According to HSE06, a N<sub>O</sub> center (next to 1 Fe and 1 Mn) in FeMnO<sub>7</sub>Sr<sub>3</sub> (space group I4mm) (1-in-28 replacement) has a substitutional energy of 4.9 eV. According to SCAN+rVV10, Zr3C2N (space group P-3m1) has a N(E) within ~0.2 eV of E<sub>F</sub> of 0.167 states/eV per atom. According to HSE06, CdIr<sub>7</sub>V<sub>8</sub> (space group C2/m) (pair in the far arrangement) (remark: doubtful: it includes the strain energy of another functional's geometry) has a pair interaction energy (negative = attractive) of 0.784 eV. At the PET-OMat-S (machine-learned potential) level, LiCuIn4P2S4 (space group Pmn21) shows an atomic volume of 24 A^3/atom. According to SG4, a (100)-oriented surface of CaCu<sub>4</sub>Mg<sub>2</sub> (space group I4/mmm) (13.1 Å thick) has a calculated bandgap energy of 0.0 eV. According to r2SCAN, CoNi<sub>4</sub>Pt (space group Cmmm) has a magnetic moment of 0.9 μ_B/atom. At the rVV10 level, a Si<sub>Pt</sub> center in damiaoite (In<sub>2</sub>Pt) (25% Si substitution) shows a N(E) within ~0.4 eV of E<sub>F</sub> of 0.327 states/eV per atom. At the PBEsol level, the (010) surface of Rb2SrSn2Se4 (space group C2/m) (8.4 Å film) shows a surface energy σ of 0.3 J/m². According to SevenNet-l3i5 (machine-learned potential), VCrRu2 (space group P4/mmm) has a mixing enthalpy with respect to Pm-3m VRu and Pm-3m CrRu of -10.31 meV atom⁻¹. At the PBEsol level, a thin (100)-oriented layer of CrRh<sub>8</sub> (slab thickness ca. 8 Å, Miller indices {110} in the underlying cubic lattice, Au substitution at the outermost Rh positions) shows a N(E) within ~0.2 eV of E<sub>F</sub> of 1.064 states/eV per atom, a spin polarization P close to the Fermi level of 11.07 % and a maximum local spin moment of 0.607 Bohr magnetons. At the PBEsol level, a Mn<sub>Cu</sub> center in hexagonal delafossite CuO<sub>2</sub>Y (1-in-8 replacement) shows a substitutional energy of 0.2 eV. At the r2SCAN level, PtSnY (space group P-62m) shows an atomic volume of 22 A^3/atom. At the HSE06 level, La6SbTe3S2 (space group C2/m) shows a calculated bandgap energy of 0.0 eV. At the optB86b-vdW level, a neutral Y-on-Sc antisite (site 4 of 5) in YSc5AlN7 (space group Cm) (28-atom cell, from the pure elements) (remark: doubtful: it includes the strain energy of another functional's geometry) shows a formation energy of 0.8 eV. According to HSE06, Al<sub>3</sub>HfPd<sub>4</sub> (space group R-3m) (remark: doubtful: it includes the strain energy of another functional's geometry) has a formation enthalpy of -1.0 eV atom⁻¹. At the HSEsol level, TlSe-type GaInTe<sub>2</sub> shows a calculated HOMO-LUMO energy gap ΔE<sub>HL</sub> of 0.000 eV. At the PBEsol level, F<sub>6</sub>K<sub>3</sub>La (space group C2/m) shows an a of 11.38 Å, a lattice constant b of 6.654 Å and a unit-cell edge length c of 6.516 Å. According to HISS+SOC, a (10-10)-oriented surface of As<sub>3</sub>Ga<sub>4</sub>In<sub>2</sub>Sb<sub>3</sub> (space group P31m) (19.1 Å thick) has a calculated bandgap energy of 1.0 eV. At the r2SCAN level, a Se<sub>C</sub> center in Al<sub>2</sub>CNb<sub>3</sub> (space group P4<sub>1</sub>32) (1-in-4 replacement) shows a calculated HOMO-LUMO energy gap ΔE<sub>HL</sub> of 0.000 eV. At the r²SCAN+rVV10 level, Ge<sub>2</sub>Sb<sub>2</sub>Se<sub>5</sub> (space group P-3m1) shows a formation enthalpy of -0.2 eV atom⁻¹. At the r2SCAN level, a (100)-oriented surface of AsBaBiCu (space group P4/nmm) (8.7 Å thick) shows a N(E) within ~0.2 eV of E<sub>F</sub> of 0.354 states/eV per atom. At the PBEsol+D3 level, an As<sub>Se</sub> center (next to 4 Cd) in Cd<sub>3</sub>Hg<sub>3</sub>S<sub>4</sub>Se<sub>2</sub> (space group P3m1) (1-in-6 replacement) (remark: doubtful: it includes the strain energy of another functional's geometry) shows a substitutional energy of 2.0 eV. At the PBEsol level, a neutral N vacancy (next to 4 Al) in Ga2Al4N3As3 (space group P3m1) (36-atom cell, from the pure elements) shows a formation energy of 3.1 eV. At the PBEsol level, Rb3KIn4Sb4H4 (space group R3m, rhombohedral) shows a mixing enthalpy with respect to R3m KInSbH and R3m RbInSbH of 0.236 meV atom⁻¹. According to r2SCAN, a Fe<sub>Ir</sub> center in ullmannite-type IrSbSe (1-in-8 replacement) has a calculated largest eigenvalue gap in the neighborhood of the Fermi level of 0.723 eV and a calculated HOMO-LUMO energy gap ΔE<sub>HL</sub> of 0.723 eV. At the PET-OMAD-S (machine-learned potential) level, GeHg<sub>2</sub>S<sub>2</sub>Si (space group Pc) shows a bulk elastic modulus of 25 GPa. At the HSE06 level, a Ca<sub>In</sub><sup>×</sup> center (10-fold site) in CaCu<sub>4</sub>In<sub>8</sub> (space group C2/m) (26-atom host supercell, chemical potentials taken from the elemental phases) (remark: doubtful: it includes the strain energy of another functional's geometry) shows a formation energy of -0.2 eV. At the PET-OMat-S (machine-learned potential) level, GeHf<sub>2</sub>SiTi (space group Pmc2<sub>1</sub>) shows a bulk elastic modulus of 139 GPa. According to PBEsol, a thin (001)-oriented layer of AlGe<sub>2</sub>La (thickness t ≈ 7 Å (ordered-cell indices), Co substitution at the outermost Al sites) has a N(E) within ~0.2 eV of E<sub>F</sub> of 1.005 states/eV per atom. At the SevenNet-0 (machine-learned potential) level, Al<sub>2</sub>CuFe<sub>2</sub>Ga (space group I4/mmm) shows a formation enthalpy of -0.3 eV atom⁻¹. At the BLYP+D3 level, Hg5S2Se3 (space group Cm) (remark: doubtful: it includes the strain energy of another functional's geometry) shows a formation enthalpy of -0.4 eV atom⁻¹. At the HSE06 level, Al<sub>2</sub>InIr<sub>3</sub> (space group P4/mmm) shows a calculated bandgap energy of 0.0 eV.